* NH3 on bare tetragonal rutile GeO2(110), molecularly adsorbed at 0.93 per nm²: r²SCAN+rVV10 shortest N_ads–Ge_surf bond distance 2.03 Å, minimum H-bond length, adsorbate N-H···O (H···acceptor distance) 2.10 Å, largest change in N-H bond length on adsorption 0.016 Å
* HNMe2 adsorbed on Ge(100)-(2×1), with one Cl on each dimer atom, coverage 0.78 per nm², intact: r²SCAN+rVV10 shortest N_ads–Ge_surf bond distance 2.09 Å, minimum H-bond length, adsorbate N-H···Cl (H···acceptor distance) 2.41 Å, largest change in C-N bond length on adsorption 0.030 Å, largest change in C-H bond length on adsorption -0.012 Å, largest change in N-H bond length on adsorption 0.012 Å